Calculated properties

Zr5FeSn3 (space group P63/mcm) by r2SCAN meta-GGA -> calculated band gap 0.00 eV
ZnCu₆Mn (space group C2/m) by r2SCAN meta-GGA -> calculated band gap 0.00 eV
Li12Mg3Si4 (space group I-43d) by HSE06 hybrid DFT -> calculated band gap 0.00 eV
PuAgCl₆ (space group R3̄) by HSE06 hybrid DFT -> calculated band gap 1.00 eV
Ti₂CaO₅ (space group Cmcm) by r2SCAN meta-GGA -> calculated band gap 3.19 eV
NpNiRbS₃ (space group P2₁/m) by HSE06 hybrid DFT -> calculated band gap 0.00 eV
ZrTl₂Te₃ (space group P2₁/m) by r2SCAN+rVV10 -> calculated band gap 0.12 eV
ZrNbNi (space group P21/m) by r2SCAN meta-GGA -> calculated band gap 0.00 eV
Mn₂W (space group P6₃/mmc) by r2SCAN meta-GGA -> calculated band gap 0.00 eV
PdNiMgO₄ (space group Imma) by HSE06 hybrid DFT -> calculated band gap 1.43 eV
Hf3Pt3As4 (space group I-43d) by r2SCAN meta-GGA -> calculated band gap 1.34 eV
SrInSn2 (space group P4/mmm) by r2SCAN meta-GGA -> calculated band gap 0.00 eV